DFT results

1. adsorbate-free Cu (100) facet, surface Cu atom (bonded to 8 Cu, and to N of the adsorbate; 0.3 Å above the adsorbate-free surface's top heavy atom) beside intact adsorbed SiMe3(NMe2), surface coverage 0.99 nm⁻²: r2SCAN on r2SCAN+rVV10 geometries Bader charge on Cu in the ground state 0.16 e, Bader charge on core-ionised Cu, counting the hole's positive charge 0.64 e